First-principles data

A Cl monovacancy in uranyl chloride (space group #62) was studied in r2SCAN with HSE06 band edges (remark: further charges may be stable), where its number of unpaired spins in charge state +1 equals 0.00 and its number of unpaired spins in charge state 0 equals 1.